DFT results

formula	case	theory	remark	result
H interstitial near the interfaces of a Hf₀.₅Zr₀.₅O₂/SiO₂/Si(001) gate stack	0.7 Å into the amorphous SiO2 from interface 1, the upper (001) face of Si against SiO2, bonded to 2 Si at charge +1, bonded to 1 Si at charge -1, Fermi level at the VBM of Si, against H2 molecules	HISS	one site in one model; its rebonding leaves an atom further out short of a bond; not checked against measurements	formation energy of the defect with charge q = 0 1.25 eV
fluorine interstitial (F_i) in a-In-Ga-Zn-O with In:Ga:Zn = 1:1:2	at a site where it rests at charge -1 as a fluoride ion, with F bonded to In at 2.14 Å, In at 2.22 Å, In at 2.36 Å, Zn at 2.42 Å, Fermi level at the conduction band minimum, against ½F2	DFT (r2SCAN)	a learned potential made the glass; not checked against measurements; one site in one model	formation energy at charge -1 -2.71 eV
CHOH on Al/Ru-terminated RuAl(110)	-	RPBE//rev-vdW-DF2	the same calculation in rev-vdW-DF2 missed its lab check	formation energy referenced to gas-phase CH₄, H₂O and H₂ 1.73 eV
SiN(C(CH₃)(NCH₃))(CH₃) at the Co/Si-terminated CoSi₂(110) surface	-	RPBE//rev-vdW-DF2	the same calculation in rev-vdW-DF2 missed its lab check	ΔE_f [CH₄(g)/NH₃(g)/SiH₄(g)/H₂(g) reference] 4.19 eV
interstitial oxygen close to the interface of a-HfO₂ on 1L WS₂	0.3 Å into the monolayer WS2 from interface 1, bonded to 3 Hf at charge +1, bonded to 3 Hf at charge -2, Fermi level at the VBM of monolayer WS2, against O2 molecules	HSE06+D3(BJ)	one site in one model; the defect moves or rebonds away from this site; its depth differs with its charge; not checked against measurements	formation energy of the defect with charge q = +1 0.29 eV
BBr₂ adsorbed on the Mo (111) facet	-	r²SCAN+rVV10//rev-vdW-DF2	the same calculation in rev-vdW-DF2 missed its lab check; some starts fell apart, so it may be short-lived	formation energy referenced to gas-phase HBr, BH₃ and H₂ -3.68 eV
OCHCC(O)O adsorbed on the Ir (100) facet	-	optB88-vdW//rev-vdW-DF2	the same calculation in rev-vdW-DF2 missed its lab check	formation energy referenced to gas-phase H₂O, CH₄ and H₂ 3.55 eV
MoP(PF3)3 adsorbed on Mo/N-terminated β-Mo2N(001)	-	RPBE//rev-vdW-DF2	the same calculation in rev-vdW-DF2 missed its lab check; some starts fell apart, so it may be short-lived	formation energy (reference phases: Mo(s), HF(g), PH₃(g), H₂(g)) -6.43 eV